DFT (PBEsol) gives the band of the umbrella of CH3 bonded to C (one mode per cell) at the reacting site after the step Si-H* + Si(nPr)Cl3 → Si-Si(nPr)Cl2* + HCl on (2×1)-reconstructed Si(100) surface with each dimer atom capped by a single H (A_cell = 1.2 nm²) (remark: not checked against measurements; the product may have lower forms) a per-cell infrared absorption intensity for light polarized normal to the surface of 3.1 km/mol. rev-vdW-DF2 predicts that the band of the bend of OH bonded to Hf and Si (mixed with the bend of OH bonded to Si; motion of the slab's own bonds; the higher in wavenumber of 2 such; 2 modes per cell) at the reacting site before the step Hf-O-H* + SiCl4 → Hf-O-SiCl3* + HCl (earlier: HfCl4 binds at O-H and loses Cl as HCl, then H2O replaces the grafted group's Cl with OH, releasing HCl (three times)) on alpha-cristobalite SiO₂ (101) surface carrying 4.9 × 10¹⁴ single silanols/cm² (A_cell = 1.6 nm²) (remark: not checked against measurements) has a per-cell infrared absorption intensity for light polarized normal to the surface of 16 km/mol.